Simulation summary

Calculations on the band of the bend of OH bonded to Hf and Si (mixed with the Si-O stretch of OH bonded to Si; one mode per cell) at the reacting site before the step O-H* + O-Hf(OMe)3* → (O)2Hf(OMe)2* + MeOH (earlier: Hf(OMe)4 monomer binds at O-H and loses OMe as MeOH) on amorphous SiO2 with 4.1 OH/nm² (slab model with a cell area of 1.5 nm²) with PBEsol (remark: not checked against measurements; one small patch, and a learned potential made the glass; rough, from few k-points) yield an infrared intensity (per cell, summed over both in-plane directions) of 390 km/mol.